compound, space group, case, functional, remark, surface energy γ [J m-2]
Sc5Co4Pd, P4/mmm, "(110) surface, 8.7 Å film", PBEsol, -, 1.77
YNi2Al2, I4/mmm, "(100) surface, 5.9 Å film", HSE06, doubtful: it includes the strain energy of another functional's geometry, 1.56
(100)-oriented Rh5Ge3 surface, #55, 5.4-Å-thick slab, PBEsol, -, 1.85
(11-20)-oriented Zn5S2SeTe2 surface, #160, 4.0-Å-thick slab, PBEsol, -, 0.25
(010)-oriented Li2BrI surface, #8, 10.8-Å-thick slab, PBEsol, -, 0.17
(11-20)-oriented Sn2Ge3Se2Te3 surface, #160, 8.3-Å-thick slab, PBEsol, -, 0.30
(100)-oriented Cu8Si surface, #139, 3.8-Å-thick slab, r2SCAN, -, 1.79
(100)-oriented Hf4Fe surface, #87, 7.7-Å-thick slab, r2SCAN+rVV10, doubtful: it includes the strain energy of another functional's geometry, 2.34